Computed values

ordered PbZr0.5Ti0.5O3 (Amm2, orthorhombic); DFT-LDA; formation energy: -2.72 eV/atom
InGaPSb (Pmn21); PBE+D3 (remark: doubtful: it includes the strain energy of another functional's geometry); formation energy: -0.20 eV/atom